DFT results

MACE-MPA-0 (machine-learned potential) gives BeHg3TeS3 (R3m) (-1.6% uniaxial strain along [1-100]) (remark: without LO-TO splitting) a highest zone-center phonon of 449 cm⁻¹. GGA-PBEsol gives Y6ZnGeN8 (P-42m) a lowest optical phonon at the zone centre (negative if imaginary) of 85.40 cm⁻¹, a mean lattice thermal conductivity at 300 K of 5.112 W/(m K), a lattice thermal conductivity across the c axis at 300 K of 5.492 W/(m K), a lattice thermal conductivity along the c axis at 300 K of 4.351 W/(m K) and a mean lattice thermal conductivity at 300 K with a single isotope of each element of 5.136 W/(m K). r2SCAN meta-GGA predicts that GaAl3P2As2 (Amm2) (at 4 GPa) has a lowest optical phonon at the zone centre (negative if imaginary) of 74.44 cm⁻¹, a mean lattice thermal conductivity at 300 K of 47.18 W/(m K) and a mean lattice thermal conductivity at 300 K with a single isotope of each element of 48.11 W/(m K). DFT-LDA gives ZrCr2 (Fd-3m) (on the lattice of NbCr2) a magnetic moment of 0.00 μB per atom. r2SCAN meta-GGA gives NaAlSi (P-6m2, no. 187) a density of 1.805 g/cm³, a mean distance to the nearest neighbour of 2.734 Å, a lattice constant a of 4.167 Å, a lattice constant c of 4.776 Å and a mean distance from the Na site to its 18 nearest neighbours of 3.649 Å. PET-OMat-S (machine-learned potential) predicts that Mg4CuSi (I422) has a shear modulus (Hill average) of 19.93 GPa, a Young's modulus (Hill average) of 53.07 GPa, an elastic constant C11 of 79.98 GPa, an elastic constant C12 of 49.89 GPa, an elastic constant C13 of 39.73 GPa and an elastic constant C33 of 62.35 GPa. HSE06 hybrid DFT gives BaMg₂Cu₂ (I4/mmm, no. 139) a lowest optical phonon at the zone centre (negative if imaginary) of 87.37 cm⁻¹. GGA-PBEsol predicts that magnesium gallium oxide (Cmcm, no. 63) has an elastic Debye temperature of 620.5 K. AM05 predicts that TiCoAl (I4mm, no. 107) has a formation energy of -0.46 eV per atom. r2SCAN meta-GGA predicts that Ba₂Ca₄Sr₃Mg₃ (C2/m, no. 12) has a formation energy of -0.01 eV per atom. r2SCAN meta-GGA gives BiSO (I4/mmm) a calculated band gap of 0.62 eV. AM05 predicts that BaGeP₂Se₈ (C2/m, no. 12) has a formation energy of -0.35 eV per atom. DFT-LDA gives NiPt₂Au₉ (C2/m, no. 12) a volume of 15.9 Å³ per atom. rSCAN predicts that TaTiMo₄ (P-3m1, no. 164) (remark: doubtful: it includes the strain energy of another functional's geometry) has a formation energy of -0.11 eV per atom. r2SCAN meta-GGA predicts that TiRh2Ge2 (I4/mmm) has a lowest optical phonon at the zone centre (negative if imaginary) of 78.55 cm⁻¹. HSE06 hybrid DFT gives Ca₃PdAl₃Ge₂ (P-62m, no. 189) (remark: doubtful) a density of states within about 0.2 eV of the Fermi level of 0.331 states/eV per atom. GGA-PBEsol predicts that La₃YO₆ (Cm, no. 8) has a highest zone-centre vibration of the computed cell of 540.7 cm⁻¹ and an energy of mixing from Y2O3 and La2O3 in the C2/m structure of 17.16 meV/atom. r2SCAN+SOC predicts that Ti₂Co (I4/mmm, no. 139) (at p = 2 GPa) has a density of states within about 0.2 eV of the Fermi level of 0.759 states/eV per atom, a largest spin moment on one atom of 1.206 μB and a largest orbital moment on one atom, in size of 0.037 μB. PET-MAD-S 1.6 (machine-learned potential) gives AlGa3SnAs2Se (Cm) a transverse speed of sound in a polycrystal of 2.577 km/s and an elastic Debye temperature of 291.6 K. r2SCAN meta-GGA gives Nb4Cu (Fmmm) a density of 8.598 g/cm³, a mean distance to the nearest neighbour of 2.714 Å, a lattice constant a of 3.419 Å, a lattice constant b of 4.321 Å, a lattice constant c of 22.76 Å and a mean distance from the Cu site to its 14 nearest neighbours of 2.899 Å. r2SCAN meta-GGA gives CdHfN2 (I41/amd) (on the lattice of MgHfN2) a lowest optical phonon at the zone centre (negative if imaginary) of 98.68 cm⁻¹. r2SCAN meta-GGA predicts that CdAlBiTe (R3m, no. 160) has a formation energy of -0.28 eV per atom. GGA-PBEsol gives TiRhCu (C2/c) (remark: without LO-TO splitting) a highest zone-center phonon of 288 cm⁻¹. GGA-PBEsol gives Al₄NiZn₃ (P4/mmm, no. 123) (remark: without LO-TO splitting) a highest zone-center phonon of 284 cm⁻¹. GGA-PBEsol gives CaBiAsO₆ (P312, no. 149) a hole mass (harmonic mean over directions) of 3.706 m_e, a shear modulus (Hill average) of 49.42 GPa, a Young's modulus (Hill average) of 127.7 GPa, an elastic constant C11 of 230.9 GPa and an elastic constant C12 of 115.0 GPa. r2SCAN meta-GGA gives Ga4Al3P7 (R3m) a lowest optical phonon at the zone centre (negative if imaginary) of 50.03 cm⁻¹, a mean lattice thermal conductivity at 300 K of 51.68 W/(m K), a lattice thermal conductivity across the c axis at 300 K of 61.50 W/(m K), a lattice thermal conductivity along the c axis at 300 K of 32.05 W/(m K) and a mean lattice thermal conductivity at 300 K with a single isotope of each element of 53.64 W/(m K). r2SCAN meta-GGA gives Pt₃Al (Pm-3m, no. 221) (-0.8% equibiaxial strain in (110)) (remark: without LO-TO splitting) a highest zone-center phonon of 222 cm⁻¹. SevenNet-l3i5 (machine-learned potential) gives K₃RbCl₄F₄ (Amm2, no. 38) a bulk modulus of 16 GPa. EAM (force field) predicts that NiAu3Al8 (Pm-3m) has an elastic constant C11 of 66.38 GPa, an elastic constant C12 of 76.80 GPa and an elastic constant C44 of -31.18 GPa. PET-MAD-S 1.6 (machine-learned potential) predicts that ZnAsSe (P-3m1, no. 164) (remark: without LO-TO splitting) has a highest zone-center phonon of 267 cm⁻¹. r2SCAN meta-GGA predicts that MgFe2O3 (C2/m) (at 3 GPa) (remark: not the ground state) has a longest distance from Fe to its first shell of neighbours of 2.147 Å and a change in volume of -1.677 %. HSE06 hybrid DFT gives Si₂GeC (Cm, no. 8) a volume of 13.4 Å³ per atom.